When InAl4P5 in I-4 is calculated with DFT-PBEsol, the hole effective mass (harmonic mean over directions) is 0.319 m_e, the modulus of rigidity (Hill average) is 42.75 GPa, the VRH Young's modulus is 109.4 GPa, the elastic stiffness constant C11 is 130.7 GPa and the elastic stiffness constant C12 is 53.79 GPa.